With DFT (r2SCAN), we obtain for Ba2O6SnTi (P4/mmm, No. 123) ([001] axis strained by +2.4%, remaining dimensions unchanged) a ⟨dNN⟩ of 2.190 Å, a shortest bond length from Ti to its first coordination sphere of 1.979 Å and a distance from Ti to its farthest first-shell neighbor of 2.088 Å.
With DFT (LDA), we obtain for ordered Ga0.5In0.5N (P-4m2, No. 115) (at 1.5 gigapascals) (remark: without LO-TO splitting) an ω_max(Γ) of 634 1/cm.